At the PBEsol level, Ca$_{3}$Cu$_{2}$Hg$_{2}$P$_{4}$ [#164] shows a ΔH$_{f}$ of -0.65 eV atom⁻¹.
At the PBEsol level, K6O2ClBr [Cmmm] shows a ΔH$_{f}$ of -1.41 eV atom⁻¹.
According to r2SCAN, Ta$_{3}$Nb$_{2}$WC$_{6}$ [#156] has a ΔH$_{f}$ of -0.55 eV atom⁻¹.
According to r2SCAN, Sc$_{4}$P$_{3}$S [#65] has a ΔH$_{f}$ of -1.88 eV atom⁻¹.
According to r2SCAN-L, IrCo8 [I4/mmm] (remark: doubtful: it includes the strain energy of another functional's geometry) has a ΔH$_{f}$ of 0.04 eV atom⁻¹.
At the HSE06+D3(BJ) level, C$_{26}$H$_{17}$I$_{2}$NO$_{4}$ [#2] (remark: doubtful: it includes the strain energy of another functional's geometry) shows a ΔH$_{f}$ of -0.13 eV atom⁻¹.
According to TM, LaCoSi [P4/nmm] has a ΔH$_{f}$ of -0.74 eV atom⁻¹.
According to r2SCAN, Pt$_{2}$Cu$_{4}$Al [#12] (remark: doubtful: it includes the strain energy of another functional's geometry) has a ΔH$_{f}$ of -0.32 eV atom⁻¹.
At the LDA level, Ti$_{8}$Fe$_{6}$IrPt [#139] (remark: doubtful: it includes the strain energy of another functional's geometry) shows a ΔH$_{f}$ of -0.61 eV atom⁻¹.
At the SOGGA level, VWMnGe [#216] (remark: not the ground state; doubtful) shows a ΔH$_{f}$ of 0.00 eV atom⁻¹.
According to BEEF-vdW, LiYbAu2P2 [P-3m1] (remark: doubtful: differences from other cells or methods may come from unequal k-meshes, smearings or other settings) has a ΔH$_{f}$ of -0.64 eV atom⁻¹.
According to SevenNet-0 (machine-learned potential), Ni3AuN [Pm-3m] has a ΔH$_{f}$ of 0.03 eV atom⁻¹.